First-principles data

crystal; symmetry; system; method; remark; result
pristine hexagonal La2O3(0001); -; "C atom (bonded to H, N and C; one of 2 alike) of intact adsorbed pyridine, θ = 0.83 nm⁻²"; PBEsol ΔSCF on r²SCAN+rVV10 geometries; "not checked against measurements; a little less sure, as it converged slowly"; core-level C 1s binding-energy shift (relative to C bonded to H, N and C in gaseous pyridine) -0.39 eV
BiSbTe3; P2/m; B interstitial, alloy with an ordered atomic arrangement; HSE06 hybrid DFT; "a charge may not be stable; a lower state may be missing; a further charge may be stable; this method missed its lab check"; highest stable charge 3 e